(001) beryllium fluoride surface (Cm) by r²SCAN+rVV10 -> surface energy γ 0.3 J/m2